Computed values

Formula, Symmetry, Case, Method, Remark, Result
rhodium aluminide, #221, "Oᵢ defect, most stable site, O next to 2 Al, O taken from H2O with release of H2", PBEsol on rescaled r2SCAN geometries, not checked against measurements, dissolution energy neglecting zero-point vibrations 2.98 eV; zero-point-corrected dissolution energy (zero-point term from r²SCAN) 2.77 eV
amorphous SiO_x network with stoichiometry x = 1.5 (represented by Si₄₄O₆₆), -, "one H2 molecule, at one cell's lowest site, centred 3.02 Å from the nearest atom of the undisturbed glass, closest contact H to O 2.67 Å", r2SCAN+rVV10, not checked against measurements; the glass is a bond-switching model, energy of solution from the gas phase (negative if energetically favourable) -0.15 eV; zero-point correction to the dissolution energy 0.06 eV
lithium interstitial in amorphous ZnSnO₃, -, "charge +1, Fermi level at mid-gap, mean over cells' lowest sites", r²SCAN, not checked against measurements; a learned potential made the glass, incorporation energy with respect to bulk Li -3.48 eV; solution energy relative to a free Li atom -5.05 eV
a-Si₂N₂O, -, "one H2O molecule, at one cell's lowest site, centred 2.37 Å from the nearest atom of the undisturbed glass, closest contact H to O 1.72 Å", r2SCAN+rVV10, "not checked against measurements; a learned potential made the glass; for the intact gas, which may also react with the glass", energy of solution from the gas phase (negative if energetically favourable) -0.73 eV; zero-point correction to the dissolution energy 0.12 eV
a-Si₄O₅N₂, -, "one Ar atom, at one cell's lowest site, centred 3.15 Å from the nearest atom of the undisturbed glass, closest contact Ar to O 3.17 Å", PBE0-D3(BJ) on r2SCAN+rVV10 geometries, not checked against measurements; a learned potential made the glass, energy of solution from the gas phase (negative if energetically favourable) -0.23 eV
scandium trialuminide, #221, Au_Al defect, RPBE on r2SCAN geometries, not checked against measurements, "Au impurity formation energy, referenced to bulk Au and bulk Al -0.71 eV"
interstitial Mo impurity in carbon-doped silicon oxide (SiCOH) with 2 CH3 per 3 Si, -, "charge 0, mean over cells' lowest sites", DD-PBE0 on r2SCAN geometries, not checked against measurements; the glass is a bond-switching model, solution energy relative to a free Mo atom -0.41 eV
interstitial Ge impurity in carbon-doped silicon oxide (SiCOH) with 2 CH3 per 3 Si, -, "charge 0, mean over cells' lowest sites", DD-PBE0 on r2SCAN geometries, not checked against measurements; the glass is a bond-switching model, solution energy relative to a free Ge atom -1.76 eV
extra Al atom in amorphous SiOₓ with x = 1.5, -, "charge +3, Fermi level at mid-gap, mean over cells' lowest sites", r2SCAN+rVV10 on r2SCAN geometries, not checked against measurements; the glass is a bond-switching model, incorporation energy with respect to bulk Al 5.53 eV; solution energy relative to a free Al atom 1.79 eV
molybdenum interstitial in amorphous Ir₄₅Ta₅₅, -, "relaxed from the largest voids, mean over sites", PBEsol on r2SCAN geometries, not checked against measurements; a learned potential made the glass, incorporation energy with respect to bulk Mo 0.29 eV; saddle-point energy of the lowest-barrier hop relative to bulk Mo 1.91 eV
cobalt disilicide, #225, Alᵢ defect, optB86b-vdW on r2SCAN geometries, not checked against measurements, E_sol(Al) vs. bulk Al 1.12 eV
NiSi, Pnma, interstitial Pt, RPBE on r2SCAN geometries, not checked against measurements; it pushes an atom of Ni off its site, E_sol(Pt) vs. bulk Pt 0.38 eV
interstitial Tl impurity in carbon-doped silicon oxide (SiCOH) with 2 CH3 per 3 Si, -, "charge +1, Fermi level at mid-gap, mean over cells' lowest sites", DD-PBE0 on r2SCAN geometries, not checked against measurements; the glass is a bond-switching model, solution energy relative to a free Tl atom -2.05 eV
Li atom inserted into amorphous SiOCN containing 11% H, -, "charge 0, mean over cells' lowest sites", PBEsol on r2SCAN geometries, not checked against measurements; the glass is a bond-switching model; charge or spin leaves the guest in some cells, incorporation energy with respect to bulk Li 0.05 eV; solution energy relative to a free Li atom -1.62 eV
a-SiO₂, -, "one NH3 molecule, at one cell's lowest site, centred 2.48 Å from the nearest atom of the undisturbed glass, closest contact N to Si 2.02 Å", r2SCAN+rVV10, not checked against measurements; a learned potential made the glass, energy of solution from the gas phase (negative if energetically favourable) -0.81 eV; zero-point correction to the dissolution energy 0.16 eV
extra Ca atom in amorphous fluorosilicate glass (SiOF) with 7% F, -, "charge +1, Fermi level at mid-gap, mean over cells' lowest sites", r²SCAN, not checked against measurements; the glass is a bond-switching model; charge or spin leaves the guest in some cells, incorporation energy with respect to bulk Ca -0.74 eV; solution energy relative to a free Ca atom -2.84 eV
amorphous SiBCN with 8% H (modelled as Si28B24N54C8H10), -, "one Ne atom, at one cell's lowest site, centred 2.4 Å from the nearest atom of the undisturbed glass, closest contact Ne to H 2.42 Å", PBE0-D3(BJ) on r2SCAN+rVV10 geometries, not checked against measurements; the glass is a bond-switching model, energy of solution from the gas phase (negative if energetically favourable) -0.08 eV
Ta, P42/mnm, interstitial Co, PBEsol on r2SCAN geometries, not checked against measurements, E_sol(Co) vs. bulk Co 1.18 eV
nickel monoaluminide, #221, Ag_Ni defect, optB86b-vdW on r2SCAN geometries, not checked against measurements, "Ag impurity formation energy, referenced to bulk Ag and bulk Ni 1.68 eV"
TiAlN₂, #141, "Cu_N defect, an ordered alloy", PBEsol on r2SCAN geometries, not checked against measurements, dissolution energy of Cu with bulk Cu and N₂ as reference states 7.93 eV
titanium nitride, #225, "fluorine trapped by the titanium vacancy, F next to 3 Ti and 4 N, including the vacancy's formation, F taken from F2 gas, removed Ti referred to the pure element", RPBE on rescaled r2SCAN geometries, not checked against measurements, dissolution energy neglecting zero-point vibrations 3.75 eV; zero-point-corrected dissolution energy (zero-point term from r²SCAN) 3.80 eV
hafnium nitride, #225, Taᵢ defect, PBEsol on r2SCAN geometries, not checked against measurements, E_sol(Ta) vs. bulk Ta 11.82 eV
sp²-bonded amorphous BN, -, "one Cl2 molecule, at one cell's lowest site, centred 3.2 Å from the nearest atom of the undisturbed glass, closest contact Cl to N 2.85 Å", r2SCAN+rVV10, "not checked against measurements; the glass is a bond-switching model; for the intact gas, which may also react with the glass", energy of solution from the gas phase (negative if energetically favourable) -0.85 eV; zero-point correction to the dissolution energy 0.02 eV
aluminum interstitial in amorphous W₃₆Si₁₄N₅₀, -, "relaxed from the largest voids, mean over sites", PBEsol on r2SCAN geometries, not checked against measurements; a learned potential made the glass; the glass settled further at some sites, incorporation energy with respect to bulk Al -1.15 eV
copper, #225, "bound vacancy–fluorine pair, F next to 12 Cu, including the vacancy's formation, F taken from F2 gas", RPBE on rescaled r2SCAN geometries, not checked against measurements, dissolution energy neglecting zero-point vibrations -0.49 eV
Ti, P63/mmc, "interstitial N, most stable site, N next to 6 Ti, N taken from N2 gas", PBEsol on rescaled r2SCAN geometries, the same calculation in r2SCAN missed its lab check on heats of solution, dissolution energy neglecting zero-point vibrations -4.14 eV; zero-point-corrected dissolution energy (zero-point term from r²SCAN) -4.12 eV
hydrogenated a-C containing 36 atom % H (C₉₆H₅₄ supercell), -, "one CO2 molecule, at one cell's lowest site, centred 2.8 Å from the nearest atom of the undisturbed glass, closest contact O to H 2.45 Å", rev-vdW-DF2 on r2SCAN+rVV10 geometries, "not checked against measurements; the glass is a bond-switching model; for the intact gas, which may also react with the glass", energy of solution from the gas phase (negative if energetically favourable) -0.45 eV
cobalt monosilicide, #198, "Cᵢ defect, most stable site, C next to 2 Si and 3 Co, C taken from diamond", r²SCAN, not checked against measurements, dissolution energy neglecting zero-point vibrations 4.41 eV
tungsten disilicide, #139, "Li_W defect, rich limits set by the pure elements or spontaneous vacancies, ignoring other compounds", optB86b-vdW on r2SCAN geometries, not checked against measurements; may not be converged with the cell's size, "E_sol(Li), W-rich, μ_Li = E_bulk(Li) 1.99 eV; E_sol(Li), Si-rich, μ_Li = E_bulk(Li) 1.07 eV"
TiAl3, I4/mmm, "interstitial N, most stable site, N next to 4 Al and 2 Ti, N taken from N2 gas", RPBE on rescaled r2SCAN geometries, not checked against measurements, dissolution energy neglecting zero-point vibrations -0.36 eV; zero-point-corrected dissolution energy (zero-point term from r²SCAN) -0.35 eV
a-Al₂O₃, -, "one H2O molecule, at one cell's lowest site, centred 2.1 Å from the nearest atom of the undisturbed glass, closest contact H to O 1.37 Å", r2SCAN on r2SCAN+rVV10 geometries, "not checked against measurements; a learned potential made the glass; for the intact gas, which may also react with the glass", energy of solution from the gas phase (negative if energetically favourable) -0.48 eV
Ir, Fm-3m, Cu on Ir's site, RPBE on r2SCAN geometries, not checked against measurements, E_sol(Cu) vs. bulk Cu 0.39 eV